Simulation summary

We ran vdW-DF2 on SiO2 (Pna21, no. 33) (+3% biaxial strain parallel to (001)) and found that its calculated band gap is 5.4 eV. In the lab, unstrained SiO2 (phase not stated) shows a band gap of 9.0 eV (indirect).
When wurtzite HgTe (P63mc, no. 186) (initialized in the wurtzite phase) is calculated with B3LYP, the calculated band gap is 0.5 eV. Experimentally, HgTe (F-43m) has a band gap of 0.0 eV (300 K).
We ran HSE06@PBE on InGaSTe (Pmn21, no. 31) (+3% strain along [100], no Poisson relaxation) (remark: doubtful) and found that its calculated band gap is 1.4 eV.
When the tantalum niobium oxide Ta3NbO10 (Amm2, no. 38) (under 4.5 GPa) is calculated with WC, the calculated band gap is 2.8 eV.
When the titanium aluminum oxide TiAl3O6 (R3, no. 146) (+0.75% biaxial strain parallel to (0001)) is calculated with LDA, the calculated band gap is 0.0 eV.
When the strontium lead zirconium oxide SrPbZr2O6 (Pmm2, no. 25) (under biaxial strain of +1.6% in the (010) plane, other dimensions fixed) is calculated with PBEsol, the calculated band gap is 3.3 eV.
When Al4PAs2Sb (Amm2, no. 38) (lattice parameters set to Ga4PAs2Sb values) is calculated with HSE06, the calculated band gap is 1.4 eV.
We ran HSE06 on the tantalum vanadium oxide TaVO5 (Pnma, no. 62) (under biaxial strain of -3.6% in the (001) plane, other dimensions fixed) and found that its calculated band gap is 3.5 eV.
We ran PBEsol on Sn2Si3 (Imm2) (+1% biaxial strain in the (100) plane) and found that its calculated band gap is 0.0 eV.
We ran HSE06@PBE on the lead zinc oxide PbZnO2 (P4mm, no. 99) and found that its calculated band gap is 2.9 eV.
We ran HSE06@PBE on Ba2PbZr3O9 (P4/mmm) (at 5 GPa) and found that its calculated band gap is 4.9 eV.
We ran PBEsol on Ru2Nb2CN3 (I4/mmm, no. 139) (under 10 GPa) and found that its calculated band gap is 0.0 eV.